Computed values

Crystal, Space group, Case, Method, Remark, Result
bulk SnF4 crystal, I4/mmm, etch reaction SnF4(s) + 3 Hacac(g) → SnF(acac)3(g) + 3 HF(g), rev-vdW-DF2//r2SCAN+rVV10, only r2SCAN+rVV10 has a lab check's verdict, ΔE_rxn per atom removed (overall reaction) 1.43 eV
alpha-quartz SiO2, P3221, "Be_Si, charge -1, spin 1/2, about C1 symmetry, nucleus: O with 1 Si at 1.62 Å and 1 Be at 1.64 Å, 2.27 Å from the atom with the most spin", PBEsol on HSE06 geometries, -, ¹⁷O Fermi contact term -35.4 MHz; ¹⁷O dipolar hyperfine coupling T (A∥ = a_iso + 2T) -65.0 MHz; ¹⁷O quadrupole coupling constant -5.99 MHz; Voronoi atomic spin population ρ 0.424 electrons
Ti in place of one Co atom 0.2 Å below the Al/Co-terminated CoAl(110) surface, -, -, RPBE on rescaled rev-vdW-DF2 geometries, the same calculation in rev-vdW-DF2 missed its lab check on pure metals, "formation energy of substitutional Ti on the Co site, referenced to solid Ti and ferromagnetic solid Co 0.52 eV; E_segr from a like site at 4.1 Å depth to this site (negative if exothermic) -1.02 eV"
[In(C2H3N3)(H2O)5]³⁺ + C2H3N3 ⇌ [In(C2H3N3)2(H2O)4]³⁺ + H2O in water, -, "ligand, in any protonation state: 1,2,4-triazole", ωB97M-V/SMD//B3LYP-D4 with 12 explicit outer waters, this method missed its lab check; the method's mean absolute error on like measurements is 1.8 log units; a structure keeps a stray imaginary mode, base-10 logarithm of the binding constant K at 25 °C 1.2; standard Gibbs energy of reaction (ΔrG°) at 25 °C -6.9 kJ mol⁻¹